Computed values

When the reaction Ru(tmm)(CO)3 → Ru(tmm)(CO)2* + CO (Ru(tmm)(CO)3 = tricarbonyl(trimethylenemethane)ruthenium) at a full inhibitor layer of 3-hexyne (bound by hexyne + H* → C6H11*; 2.8 per nm²) on Cu2O(100) with 5.6 bridging OH per nm² (a model of copper's native oxide) (1.43 nm² cell) is calculated with HSE06-D3(BJ)//r2SCAN+rVV10 (remark: not checked against measurements; the separated products may be too high), the overall reaction energy, separated reactants to separated products is 2.03 eV.
We ran a mean-field microkinetic model on r2SCAN+rVV10//rev-vdW-DF2 (worse than guessing on published processes) on thermal ALD of Mo3Si on Si-terminated Mo3Si(110) using MoBr4 and then Si2H6 (doses: 10 Pa for 2 s then 100 Pa for 10 s, with 5 s purges) (remark: this model missed its lab check; growth from the precursor alone may be false; some by-products' volatility is assumed; self-limited growth, off the film's composition; the amount may depend on the film's assumed reach) and found that its net GPC (Mo, 300 °C) is 16 atoms/nm² and its net GPC (Si, 300 °C) is 32 atoms/nm².
When interstitial H near the interface of Si3N4 on Si(001) (8.5 Å into the Si from interface 1, bonded to 2 Si at charge +1, bonded to 1 Si at charge -1) is calculated with HISS (remark: one site in one model; the same calculation in HSE06 missed its lab check), the trap energy E_T − E_V for the +1/-1 transition, referenced to the Si valence band is 1.13 eV.
We ran scalar-relativistic Hartree-Fock on a free pair of neutral neon and chromium atoms (lowest state found, referenced to the free atoms) (remark: not checked against measurements) and found that its interaction energy at a separation of 2.6 Å is 0.232 eV and its interaction energy at a separation of 2.8 Å is 0.154 eV.
We ran transition-state theory on CCSD(T)//PBE0-D3(BJ) with Lindemann falloff on the gas-phase reaction Al(CH3)Cl2 → AlCl + CH3Cl (remark: the same calculation in ωB97M-V missed its lab check on main-group rates) and found that its lg(k/s⁻¹) at 300 °C in 100 Pa of N2 is -25.8.
When O3-adsorbed α-quartz SiO2 (0001) surface, 9.7 geminal silanol groups/nm² (adsorbed without dissociation, 0.70/nm²) is calculated with r2SCAN+rVV10, the shortest O-H···O hydrogen bond length, from surface H to acceptor O is 2.16 Å and the largest change in O–O bond distance upon adsorption is 0.003 Å.
When Fe on Se's site in free-standing monolayer 2H-MoSe2 is calculated with r2SCAN+rVV10+SOC (remark: such values missed their lab check), the ε(+/0) − E_v is 0.40 eV, the E_c − ε(+/0) is 1.07 eV, the absolute (+1/0) transition level (vacuum level = 0) is -5.08 eV, the ε(0/−) − E_v is 1.28 eV, the E_c − ε(0/−) is 0.19 eV and the absolute (0/-1) transition level (vacuum level = 0) is -4.20 eV.
We ran PBE0-D3(BJ)/SMD//B3LYP-D4 on the aqueous cleavage of the As-O bond of As(OH)2-OAs(OH)2 (a cluster model of the native oxide of a III-V compound of As) by HF with H3O⁺ (direct reaction with 1 M pre-associated etchant without forming an adduct, 3 extra explicit solvent waters) (remark: this method missed its lab check; the change with temperature is unreliable) and found that its log₁₀(k_TST/s⁻¹) per bond (80 °C, [preassociated etchant] = 1 M) is 3.5.
When the reaction Ru(C2H4)Cl(CO)3* → RuCl(CO)3* + C2H4* on Al-terminated RuAl(100) is calculated with harmonic transition-state theory on rev-vdW-DF2 (remark: this method missed its lab check on barriers; further bonds break past the saddle), the 200 °C forward rate constant, log10(k/s⁻¹) is 7.3, the 300 °C forward rate constant, log10(k/s⁻¹) is 8.5, the 400 °C forward rate constant, log10(k/s⁻¹) is 9.4 and the lg(k_rev/s⁻¹) at 300 °C, site-normalised, unit coverages is 1.1.
When charge-compensated Ga-doped tetragonal Hf0.5Zr0.5O2 (P42/nmc) with Ga on 6.25% of cation sites and vacancies on 1.56% of O sites (polar-phase (001) in-plane lattice, ε_∥ = +1%, this phase in its lowest-energy epitaxial orientation, single quasirandom Hf15Zr15Ga2O63 supercell) is calculated with r2SCAN+rVV10 (remark: not checked against measurements; the tetragonal cell is distorted, and is tetragonal only on average; the atoms moved further after the cell was relaxed, which leaves some stress), the shortest lattice parameter of the pseudocubic cell is 5.042 Å, the intermediate pseudocubic lattice constant is 5.077 Å and the longest pseudocubic lattice parameter is 5.296 Å.
When Mo(i) diffusion in trigonal Nb2N [P-31m] is calculated with PBEsol on r2SCAN geometries (remark: not checked against measurements; a lower, disordered structure isn't counted), the activation energy for migration within the (001) plane is 1.28 eV, the migration energy for three-dimensional diffusion is 1.47 eV and the formation energy of the highest transition state for Mo migration, referenced to bulk Mo is 7.99 eV.
We ran DFT-HSE06 on an O vacancy with added Cl near the interface of amorphous HfO2 on amorphous InGaZn4O7 (0.2 Å into the amorphous HfO2 from interface 1) (remark: one site in one model; shallow levels aren't counted) and found that its charge state stable throughout the band gap of amorphous InGaZn4O7 is 1 e.
When the Σ = 5 (210) symmetric tilt boundary about [001] in fcc copper decorated with substitutional tellurium (0.14 nm² of GB area per Te atom, stretched perpendicular to the GB plane at 0 K, in-plane lattice parameters fixed, bicrystal of 30 sites, 3.6 Å minimum width, GBs 12 Å apart, strain measured from the undoped bicrystal length, tension taken as positive) is calculated with DFT-r2SCAN (remark: a rearranged structure's, as it has already given way in part), the normal stress at 15% strain is 5.6 GPa, the normal stress at 18% strain is 7.6 GPa, the normal stress at 19.5% strain is 8.9 GPa and the normal stress at 20.25% strain is 9.4 GPa.
When a surface O atom (bonded to 2 H and Al; donating an H bond to O; level with the adsorbate-free surface's top heavy atom) beside reacted HCOOH (split into CHO2 (on Al) and H (on O)) on a-Al2O3 (7.2 OH/nm²) (coverage = 0.90/nm2) is calculated with PBEsol ΔSCF on r2SCAN+rVV10 geometries (remark: one small patch, and a learned potential made the glass; the surface is metastable, as it has a lower form; other products may be lower), the O 1s core-level binding energy (CLBE, from the surface's pre-adsorption vacuum level, aligned to one measured peak) is 539.49 eV and the O 1s BE shift from the substrate signal is 3.45 eV.
When the surface reaction BBB* → B2* + B* on the Si-terminated PtSi(011) surface (axes b < a < c) is calculated with optB88-vdW//rev-vdW-DF2 (remark: not checked against measurements), the ΔE_rxn (species adsorbed separately) is 1.12 eV.
When a freestanding 0.72 nm thick membrane with (100) surface orientation, made of cubic NiAl [Pm-3m] (5-atomic-layer slab, Al termination on both surfaces, ordered Cl overlayer adsorbed on the upper one at a coverage of 6.1 atoms/nm², 300 K, current ∥ [011]) is calculated with RPBE on rescaled r2SCAN geometries (remark: not checked against measurements; for the clean film: a slightly lower magnetic state may exist), the ballistic conductance normalized to the clean-film value in the same crystallographic direction is 0.659.
We ran transition-state theory on ωB97M-V//PBE0-D3(BJ) on the gas-phase reaction Sn(OEt)4 + HF → SnF(OEt)3 + EtOH (remark: not checked against measurements; the saddle lies below the separated products; the reactants first form a complex; the barrier from the reactants' complex may be much higher) and found that its log10 k_eff (s⁻¹) per molecule at 100 Pa co-reactant pressure and 200 °C is 6.2, its log10 k_eff (s⁻¹) per molecule at 100 Pa co-reactant pressure and 300 °C is 5.5 and its log10 k_eff (s⁻¹) per molecule at 100 Pa co-reactant pressure and 400 °C is 5.1.
When the reaction WF6 → WF5* + F* (dissociative adsorption) on (2×1)-O/Mo(110) with 1/2 ML of O at 3-fold sites (in-plane supercell area 1.12 nm²) is calculated with r2SCAN+rVV10 (remark: this method missed its lab check on barriers; a structure isn't fully relaxed), the surface reaction barrier from the adsorbed reactant, E_act is 0.09 eV, the transition state energy with respect to the isolated reactants is -0.78 eV and the overall energy barrier (largest rise from any state to a later one) is 0.09 eV.
When the complex formed by a niobium-for-hafnium substitution and a nitrogen interstitial in monoclinic HfO2 [P21/c] (charge state 0, 3-fold coordinated O site, C1 symmetry) is calculated with DFT-r2SCAN (remark: the structure may be metastable in r2SCAN), the N–O bond length at the defect is 1.468 Å and the total spin magnetic moment is 0 Bohr magnetons.
We ran DFT (LDA) on TiO2:La,Li (rutile, 1 La_Ti + 1 Li_i in 8 f.u.) (most stable of the configurations considered, sp. gr. P1, a ≤ b (ideal rutile axes), single domain at 0 K, cell fixed at its stress-free shape and volume) (remark: the same calculation in r2SCAN+rVV10 missed its lab check; the rutile cell is partly reconstructed; the cell is polar, so this may be a frozen ferroelectric's response; undoped rutile TiO2 comes out much too soft) and found that its mean static relative permittivity is 35.0, its static dielectric constant along a is 25.9, its static ε_r along b is 27.5 and its static dielectric constant along c is 51.6.
We ran DFT (LDA) on tetragonal Hf0.5Zr0.5O2 in P42/nmc with V at 12.5% of the cation sites and cation vacancies at 3.12% of the cation sites for charge neutrality (relaxed lattice parameters and positions (zero stress), one Zr14Hf13V4O64 SQS, no configurational averaging) (remark: not checked against measurements; the tetragonal cell is distorted, and is tetragonal only on average) and found that its direction-averaged optical permittivity is 5.61.
We ran rev-vdW-DF2 on Si in place of one Ta atom 1.2 Å below the Si-terminated TaSi2(10-12) surface (Si relaxes off the site) and found that its height of Si relative to the top atomic plane of the clean surface is 0.04 Å, its Si offset from the lattice site is 2.13 Å, its distance d(Si–Si) to the nearest Si is 2.30 Å, its shortest d(Si–Ta) is 2.57 Å, its net charge on silicon (Bader partitioning) is -0.12 e and its max. host atom displacement is 1.08 Å.
When the reaction Si-C + NH3 → Si-NH2 + H-C of one molecule with one Si-C bond in amorphous Si42C10O64 cell representing H-free SiOC with 9 at.% C (one representative site: d(Si–C) = 1.89 Å, attacked Si neighbors 2 O + 2 C, leaving C neighbors 4 Si, ∠Si–C–Si = 84°, 103°, 112° from this bond) is calculated with rev-vdW-DF2 on r2SCAN+rVV10 geometries (remark: barely checked against measurements; the glass is a bond-switching model; probably about 0.2 eV too low, to judge by coupled cluster on molecules), the energy of the activated complex relative to the free gas and the bare glass is 3.61 eV.
We ran transition-state theory on optB88-vdW//r2SCAN+rVV10 on the reaction Mo(CO)6 → Mo(CO)5* + CO at a full inhibitor layer of CF3COOH (bound by CF3COOH + NH2* → C2O2F3* + NH3; 3.4 per nm²) on a-Si3N4 surface bearing 4.3 NH2 groups and 4.3 NH groups per nm² (in-plane cell area 1.16 nm², pressure of the gas 10 Pa) (remark: not checked against measurements; from a constrained structure, not a true saddle; its edge-sharing tetrahedra may be unusually reactive; one patch of a glass that a learned potential made; the slab has a lower form; with estimated vibrations) and found that its base-10 logarithm of the per-site net rate in s⁻¹ at 150 °C, assuming no competing reactions is -14.3, its base-10 logarithm of the per-site net rate in s⁻¹ at 250 °C, assuming no competing reactions is -11.6 and its base-10 logarithm of the per-site net rate in s⁻¹ at 350 °C, assuming no competing reactions is -9.8.
When rutile-structured TiO2 with 2 yttrium substituted for titanium and 1 missing oxygen atom per 8 formula units (most stable configuration found, (101)-oriented film coherently strained on IrO2, P1 symmetry, axes of the ideal rutile cell, monodomain, 0 K, fixed strain) is calculated with r2SCAN+rVV10 with PBEsol's Born charges and ε∞ (remark: this method missed its lab check; the rutile cell is partly reconstructed; the cell is polar, so this may be a frozen ferroelectric's response; undoped rutile TiO2 comes out much too soft), the out-of-plane dielectric constant between fields of ±1 MV/cm is 45.7, the P_ind normal to the film (E = 1 MV/cm, stiffer sense) is 3.90 μC cm⁻² and the out-of-plane W_st at 1 MV/cm (stiffer field polarity) is 1.94 J/cm³.
When the reaction SiH2* → SiH* + H* (decomposition of an adsorbed fragment; the group's H moves to a surface Si atom that is bonded to its site) bridging neighbouring atoms of two dimers in one row (Si and Si) on otherwise clean Si(001)-2×1 with its in-plane lattice constant strained by +1.5% (in-plane supercell area 2.44 nm²) is calculated with rev-vdW-DF2//r2SCAN+rVV10 (remark: not checked against measurements; a bare dimer is flat rather than buckled in some state; on this stretched face a flat dimer may be lower), the ΔE to the best-site product found is -0.57 eV.
When an N atom (in C6H18HfN3; bonded to 2 C and Hf; one of 2 alike) of the adsorbed product of the step O-H* + Hf(NMe2)4 → O-Hf(NMe2)3* + HNMe2 on a-InGaZnO4 (6.9 OH/nm²) (coverage = 0.86/nm2) is calculated with r2SCAN ΔSCF on r2SCAN+rVV10 geometries (remark: its lab check passed, but had no case like this; one small patch, and a learned potential made the glass; the surface is metastable, as it has a lower form; the product may have lower forms), the N 1s core-level binding energy (CLBE, from the surface's pre-adsorption vacuum level, aligned to one measured peak) is 402.35 eV.
When a nitrogen interstitial in cubic BP (net charge +1 e) is calculated with DFT-r2SCAN, the minimum principal value of the onsite force-constant tensor Φ_ii of the nitrogen atom is 5.2 eV/Å², the intermediate principal value of the onsite force-constant tensor Φ_ii of the nitrogen atom is 34.1 eV/Å² and the N self-force constant along the stiffest principal axis is 47.6 eV/Å².
We ran r2SCAN with HSE06 band edges on a vanadium-for-lanthanum substitution in A-type La2O3 (chemical potentials referenced to the elemental phases) (remark: not checked against measurements) and found that its formation energy with the Fermi level at midgap is 2.74 eV and its equilibrium charge state for a mid-gap Fermi level is 2 e.
When the gas-phase dissociation BCl3(NCMe)⁻ → BCl2(NCMe)⁻ + Cl (NCMe: acetonitrile) is calculated with ωB97M-V//ωB97X-D3(BJ) (remark: not checked against measurements), the energy change on dissociation at 0 K is 3.40 eV.
We ran ωB97X-D3(BJ) on gaseous IrF2(NH2) (name: amidodifluoroiridium) and found that its zero-point energy is 0.843 eV, its ω_min (harmonic) is 169 cm⁻¹ and its largest harmonic wavenumber is 3629 cm⁻¹.
When the gas-phase reaction Al(acac)I2 → Al(acac)I + I (acac: acetylacetonate) is calculated with rev-vdW-DF2//PBE0-D3(BJ) (remark: not checked against measurements), the reaction enthalpy at 298 K is 341.0 kJ mol⁻¹.